Computed values

SG4 predicts that InBPSb [Pmm2, No. 25] has a DOS near EF (about ±0.2 eV) of 0.252 states/eV per atom. r²SCAN+SOC predicts that In2GaTe2Se [P-3m1, No. 164] (+3% (11-20) biaxial strain, out-of-plane dimension fixed) (remark: doubtful) has a DOS near EF (about ±0.2 eV) of 0.426 states/eV per atom. r2SCAN meta-GGA predicts that In4AlAs3Sb2 [R3m, No. 160] (biaxially strained by -0.75% in the (0001) plane) has a DOS near EF (about ±0.2 eV) of 0.030 states/eV per atom, a total energy per atom referenced to zero strain of 1.159 meV per atom and an average of the two in-plane principal stresses (tension taken as positive) of -0.838 GPa. HSE06 hybrid DFT predicts that Zr4CuAg [P4/mmm, No. 123] has a DOS near EF (about ±0.2 eV) of 0.492 states/eV per atom. r2SCAN meta-GGA predicts that TaTi3Si2Ge2 [Pm, No. 6] has a DOS near EF (about ±0.2 eV) of 0.516 states/eV per atom. r²SCAN+D3(BJ) predicts that TiSSe [R-3m] has a DOS near EF (about ±0.2 eV) of 0.178 states/eV per atom. r2SCAN meta-GGA predicts that Sc4Ir2Au [R-3m, No. 166] has a DOS near EF (about ±0.2 eV) of 0.460 states/eV per atom. rVV10 gives V2Se [P4/nmm, No. 129] a DOS near EF (about ±0.2 eV) of 0.869 states/eV per atom. r²SCAN+SOC predicts that Sc2GaC [P63/mmc] has a DOS near EF (about ±0.2 eV) of 0.572 states/eV per atom. GGA-PBEsol predicts that B19 TiAu [Pmma, No. 51] (biaxially strained by +1% in the (001) plane) (remark: doubtful: the average over energy may be far from the value at the Fermi level itself, and can even change the other way) has a DOS near EF (about ±0.2 eV) of 1.001 states/eV per atom. HISS gives BaCd2AuZn [I4mm, No. 107] a DOS near EF (about ±0.2 eV) of 0.530 states/eV per atom. HSE06 hybrid DFT predicts that Ti4N3 [Cmmm] has a DOS near EF (about ±0.2 eV) of 0.396 states/eV per atom, a Hill-averaged shear modulus GH of 118.4 GPa, a Hill Young's modulus EH of 307.1 GPa, a Poisson's ratio (Voigt–Reuss–Hill average) of 0.296, an aggregate compressional wave velocity VP of 8.827 km/s and a polycrystalline transverse sound velocity of 4.749 km/s.